crystal & system & theory & remark & result \\
\hline
a-Al₂O₃/a-InGa₃Zn₂O₈ stack & O atom (bonded to 1 H at 0.98 Å, 1 Ga at 1.91 Å and 1 Zn at 2.04 Å; bonded to the added H; 1.6 Å into the amorphous InGa3Zn2O8 from the interface) at Sn on Ga's site with added H (charge 0; 1.1 Å into the amorphous InGa3Zn2O8 from the interface) in a stack & PBEsol ΔSCF on HSE06 geometries & atoms' shifts narrowly missed their lab check; one small model of the interface & O 1s core-level shift with respect to the mean binding energy in the interior of a-InGa₃Zn₂O₈ without the defect 0.42 eV; initial-state (IS) core-level shift ΔEIS of O 1s, with the mean binding energy inside the defect-free amorphous InGa₃Zn₂O₈ taken as zero -0.25 eV; screening contribution to the O 1s binding-energy shift with respect to the average inside the a-InGa₃Zn₂O₈ without the defect 0.67 eV \\
amorphous In-Ga-Zn-O (In:Ga:Zn = 1:4:1) & O atom (neighbours Ga at 1.87 Å (which has 5 O), In at 2.06 Å (5 O), In at 2.13 Å (6 O); 2.66 Å from the defect) at an O vacancy holding one H (charge -1; as H on metal; the missing O was bonded to 2 Ga and 1 Zn; nearest metals Zn at 1.6 Å, Ga at 1.7 Å, Ga at 1.9 Å, Ga at 3.2 Å and Ga at 3.2 Å) & r2SCAN ΔSCF & not checked against measurements; a learned potential made the glass; metals trap two of the electrons, and in HSE06 such forms are almost never as stable as charge +1; without the cell's charged background, about 0.2 eV higher per unit of positive charge & core-electron binding energy shift ΔCEBE of O 1s from the O mean in the defect-free film -0.76 eV \\
hexagonal La₂O₃(0001) hydroxylated to 10.0 OH groups/nm² & surface O atom (bonded to H and 2 La, and to Ta of the adsorbate; donating an H bond to O; 0.1 Å below the adsorbate-free surface's top heavy atom) beside the adsorbed product of the step O-H* + O-Ta(NMe2)4* → (O)2Ta(NMe2)3* + HNMe2 (earlier: Ta(NMe2)5 binds at O-H and loses NMe2 as HNMe2), coverage = 0.83/nm2 & r2SCAN ΔSCF on r2SCAN+rVV10 geometries & its lab check passed, but had no case like this; one of several forms of this termination; the surface is metastable, as it has a lower form; the substrate's O line converged slowly; the product may have lower forms; a little less sure, as it converged slowly & oxygen 1s core-electron binding energy shift (ΔCEBE) from the same level in the substrate 2.61 eV; final-state relaxation term in BE(O 1s) − BE(substrate O 1s) 1.16 eV \\
a-HfO₂/a-SiO₂ stack & O atom (bonded to 3 Hf at 2.06 to 2.12 Å; 3.6 Å from the defect's centre; 2.0 Å into the amorphous HfO2 from the interface) at an O vacancy with added H (charge +1; at the interface) in a stack & PBEsol ΔSCF on HSE06 geometries & atoms' shifts narrowly missed their lab check; one small model of the interface & O 1s core-level shift with respect to the mean binding energy in the interior of a-HfO₂ without the defect 0.36 eV; initial-state (IS) core-level shift ΔEIS of O 1s, with the mean binding energy inside the defect-free amorphous HfO₂ taken as zero 0.31 eV; screening contribution to the O 1s binding-energy shift with respect to the average inside the a-HfO₂ without the defect 0.05 eV \\